DFT results

Compound & System & Method & Result \\
\hline
fluorinated α-Al2O3(0001), with 15.3 bridging F per nm² & recoil ejection of F from the surface, kick along the outward normal to the F atom, which has 2 F-Al bonds to the surface and is outermost, 1.37 nm² cell at 0 K, one trajectory after a recoil of 9.357 eV & r²SCAN molecular dynamics & force pulling the F back (at 63.84 fs) 0.37 eV/Å \\
α-cristobalite SiO$_2$(101) at a coverage of 4.9 F/nm² & recoil ejection of F from the surface, outermost F atom with 1 F-Si bond to the surface, 8.315 eV recoil along the outward surface normal, 1.63 nm² cell, 0 K, single trajectory & r²SCAN molecular dynamics & force pulling the F back (at 6.14 fs) 5.16 eV/Å; force pulling the F back (at 13.64 fs) 4.10 eV/Å; force pulling the F back (at 23.45 fs) 2.31 eV/Å; force pulling the F back (at 33.95 fs) 1.17 eV/Å; force pulling the F back (at 49.29 fs) 0.64 eV/Å; force pulling the F back (at 66.99 fs) 0.32 eV/Å \\
initially clean W(110) with 3.5 F atoms added per nm² & recoil ejection of F from the surface, single trajectory, topmost F bonded to 2 W atoms of the slab and given 5.498 eV of kinetic energy along the outward normal, 0.85 nm² supercell, T = 0 K & r²SCAN molecular dynamics & force pulling the F back (at 7.44 fs) 2.87 eV/Å; force pulling the F back (at 16.12 fs) 2.43 eV/Å; force pulling the F back (at 24.89 fs) 1.77 eV/Å; force pulling the F back (at 37.8 fs) 1.08 eV/Å; force pulling the F back (at 53.1 fs) 0.40 eV/Å; force pulling the F back (at 67.26 fs) 0.19 eV/Å \\
Si0.5Ge0.5(100)-(2×1), with one H on each dimer atom, then modified (H replaced by F: 0.8 per nm²) & recoil ejection of F from the surface, kick along the outward normal to the F atom, which has 1 F-Si bond to the surface and lies 0.06 Å below the highest atom, 1.22 nm² cell at 0 K, one trajectory after a recoil of 6.773 eV & r²SCAN molecular dynamics & force pulling the F back (at 6.77 fs) 3.82 eV/Å; force pulling the F back (at 14.83 fs) 2.91 eV/Å; force pulling the F back (at 23.83 fs) 2.11 eV/Å; force pulling the F back (at 35.83 fs) 1.12 eV/Å; force pulling the F back (at 49.33 fs) 0.51 eV/Å; force pulling the F back (at 64.33 fs) 0.19 eV/Å \\